DFT results

compound	symmetry	system	functional	strong-absorption edge at α = 10 × 10⁴ cm⁻¹ [eV]	R(589 nm) [%]	refractive index at 589 nm	extinction coefficient κ (λ = 589 nm)	refractive index at 193 nm	extinction coefficient κ (λ = 193 nm)	experiment
trigonal Ga5AlN5As	P3, No. 143	In-on-Ga substitution (site 3 of 3), 20% In	TASK	4.055	18.95	2.542	0.004	2.511	1.208	-
triclinic Rb2Al2SeS3	P1, No. 1	-	r2SCAN meta-GGA	4.779	11.25	2.009	0.000	2.602	1.220	-
tetragonal OsIn3	P4_2/mnm, No. 136	-	DFT (PBEsol)	0.978	45.64	4.603	1.575	0.909	2.519	-
orthorhombic Mg2Pb3Se3S2	Imm2, No. 44	-	HSE06 hybrid DFT	2.372	35.81	3.971	0.190	1.492	1.763	-
orthorhombic SeO2	Pmc2_1, No. 26	-	HSE06+D3	5.686	9.828	1.913	0.000	2.405	0.895	SeO2 (P42/mbc): refractive index 1.76 (at 589 nm)
WTe3O12	R-3	-	DFT (PBEsol)	2.492	24.21	2.936	0.069	1.717	0.681	-
monoclinic AlGa7C6	Pm, No. 6	-	r2SCAN meta-GGA	2.743	31.30	3.535	0.127	2.571	2.144	-
orthorhombic Si2As2O	Cmc2_1, No. 36	-	TM	2.510	30.90	3.493	0.184	1.549	2.252	-
orthorhombic Ca2MgTeS2	Immm, No. 71	-	r2SCAN meta-GGA	3.538	18.97	2.543	0.000	2.455	1.918	-
monoclinic Sr2SnS3	C2/c, No. 15	-	LAK	2.627	23.72	2.899	0.000	1.519	1.421	-
orthorhombic Ca2MgS3	Immm, No. 71	-	DSH	5.393	13.34	2.151	0.000	2.832	1.257	-
Ba7SrGe4As8	P1	-	HSEsol	1.655	35.56	3.693	0.948	1.514	1.982	-